DFT results

Crystal	Symmetry	System	Method	Remark	Result
hexagonal La2O3(0001) hydroxylated to 10.0 OH groups/nm²	-	reacted acetylacetone (enol) (split into C5H7O2 (on La) and H (on O)), coverage 0.83 per nm²	r2SCAN on r2SCAN+rVV10 geometries	one of several forms of this termination; the surface is metastable, as it has a lower form; other products may be lower	change in the vacuum energy level from the adsorbate-free to the adsorbate-covered surface 0.15 eV
atomic N adlayer on the Co/Si-terminated CoSi(100) surface	-	5.1 N atoms/nm²	BEEF-vdW on rescaled rev-vdW-DF2 geometries	the same calculation in rev-vdW-DF2 missed its lab check on pure metals; the clean slab may be magnetic; metastable, as a structure with two adatoms bonded lies lower	integral adsorption energy per N atom relative to gaseous NH3 − 3/2 H2, negative if exothermic 1.01 eV
ZrSiO4	I41/amd	interstitial H, charge 0, spin 1/2, about C1 symmetry, nucleus: O with 1 Si at 1.61 Å and 2 Zr at 2.19 Å, 2.19 Å from the atom with the most spin	HSE06 hybrid DFT	this charge is never the stable one; the sign means little, as η is near 1	¹⁷O quadrupole coupling constant -2.72 MHz; η_EFG 0.95
bare Cu(110)	-	ordered monolayer of the carboxylic acid C11H5F17O2 (R-COOH → RCOO* + ½ H2, R = 1H,1H,2H,2H-perfluorodecyl), 3.19 molecules per nm², 2 per cell	r2SCAN+rVV10 on rev-vdW-DF2 geometries	this kind of calculation missed its lab check; such changes were mostly too negative; a thicker slab binds a little more weakly	ΔWF upon coating 1.26 eV
bixbyite yttrium sesquioxide	-	Ge_Y–F_O center, charge -1, spin 1/2, on the Y site with 6 O at a mean 2.28 Å, about C1 symmetry, nucleus: O with 3 Y at 2.13 to 2.22 Å, 3.39 Å from the atom with the most spin	PBEsol on HSE06 geometries	-	a_iso(¹⁷O) -9.59 MHz; ¹⁷O anisotropic HFCC A_aniso (A∥ = A_iso + 2A_aniso) -1.66 MHz; ¹⁷O quadrupole coupling constant 1.32 MHz; ∫(ρ↑ − ρ↓) dV over the atom's Voronoi cell 0.023 electrons
ZnF2(110) surface	-	reaction Zn* + 2 F* + 2 NMe3(g) → Zn vacancy + ZnF2(NMe3)2(g) at a top Zn atom (originally bonded to 5 F), 1.65 nm² cell	ωB97M-V//r2SCAN+rVV10	not checked against measurements	overall reaction energy per atom removed 1.73 eV
reaction Al(CH3CH(CH2)CH3)3Cl* → Al(CH3CH(CH2)CH3)3* + Cl* on Al/Cu-terminated θ-CuAl2(101)	-	-	rev-vdW-DF2	this method puts whole depositions too far uphill	ΔEr (each adsorbed species calculated separately) -0.21 eV
the reaction AlH(CH3)2* → AlH(CH3)* + CH3* on Al-terminated Al3Ti(110) precovered with 15.0 F per nm²	-	1.4 nm² cell	harmonic transition-state theory on RPBE//rev-vdW-DF2	the surface itself rearranges; an adsorbed state may be short-lived; the layer has a lower arrangement that the search missed; the barrier may be too high, as the path starts above the reactants' lowest state; the saddle has no imaginary mode on a rigid slab; the layer rearranges into a higher form than its reference, and a lower one may exist; may include a further rebuilding of the surface; the saddle is mainly another motion than the bond's breaking	base-10 logarithm of the forward reaction rate constant in s⁻¹ at 200 °C -4.8; base-10 logarithm of the forward reaction rate constant in s⁻¹ at 300 °C -1.9; base-10 logarithm of the forward reaction rate constant in s⁻¹ at 400 °C 0.2
bare Cu2O(111) surface	-	Si atom (in C3H7Cl2Si; bonded to C and 2 Cl, and to O of the surface) of reacted Si(nPr)Cl3 (split into C3H7Cl2Si (on Cu and O) and Cl (on Cu)), coverage 0.81 per nm²	PBEsol ΔSCF on r2SCAN+rVV10 geometries	not checked against measurements; another termination may be more stable; the surface is metastable, as it has a lower form; includes a rearrangement of the slab; other products may be lower; less sure, as electrons probably drifted into a level that the hole pulls down	core-level Si 2p3/2 binding-energy shift (relative to Si bonded to C and 3 Cl in gaseous Si(nPr)Cl3) -1.09 eV
Ta(110) surface, no adsorbates or surface termination groups	-	reaction B2H6 → H* + B2H5* (dissociative adsorption), 1.23 nm² cell	r2SCAN+rVV10	this method missed its lab check on barriers; no saddle was found	forward barrier from the beginning of the reaction path 0.00 eV
corundum (aluminum(III) oxide)	-	Si_Al–Ca_Al center, charge +2, spin 1, about C1 symmetry, nucleus: Si with 6 O at 1.80 to 1.84 Å, part of the defect, 5.28 Å from the atom with the most spin	PBEsol on HSE06 geometries	the isotropic part lacks core polarization	²⁹Si isotropic hf coupling (Axx + Ayy + Azz)/3 0.70 MHz; anisotropic ²⁹Si hyperfine constant b (A∥ = a + 2b) -0.08 MHz
the reaction Rh(acac)3* + O* → Rh(CH3C(O)CHC(CH2)O)(acac)2* + OH* on Rh(100)	-	acac: acetylacetonate	rev-vdW-DF2	this method missed its lab check	activation barrier from reactants adsorbed at infinite separation 0.86 eV
α-cristobalite SiO2(101) with 4.9 single silanols per nm²	-	Zr atom (in a molecule with no bond to the surface; bonded to 4 N) of intact adsorbed Zr(NEtMe)4, coverage 0.61 per nm²	r2SCAN ΔSCF on r2SCAN+rVV10 geometries	its lab check passed, but had no case like this; its calibration, in a metal, may not carry over; at best metastable, as a reacted form is lower; less sure for a transition metal in a compound	binding energy Eb of the zirconium 3d5/2 level with respect to the vacuum level of the surface without adsorbates (calibrated to one measured line) 185.46 eV
Re (rhenium)	No. 194	vanadium on a rhenium site at an I2-type (0001) stacking fault	RPBE on r2SCAN geometries	not checked against measurements	segregation energy at the site closest to the fault plane (negative = bound) -0.323 eV
Ir(111) (clean surface)	-	ordered monolayer of the phosphonic acid C10H6F17O3P (R-PO(OH)2 → RPO3H* + ½ H2, R = 1H,1H,2H,2H-perfluorodecyl), 3.14 molecules per nm², 2 per cell	optB88-vdW on rev-vdW-DF2 geometries	this kind of calculation missed its lab check; such changes were mostly too negative; noisy by about 0.05 eV	ΔWF upon coating -0.28 eV
bare AlN(10-10) surface	-	ordered monolayer of the thiol C11H24S (R-SH → RS* + H*, R = undecyl, H* on a surface anion)	r2SCAN+rVV10 on rev-vdW-DF2 geometries	not checked against measurements; a small difference, which magnifies errors	energy change per molecule added on taking the packing density from 2.59 to 3.24 per nm² (negative if energy is released) -3.9 eV; energy change per molecule added on taking the packing density from 3.24 to 4.32 per nm² (negative if energy is released) -4.0 eV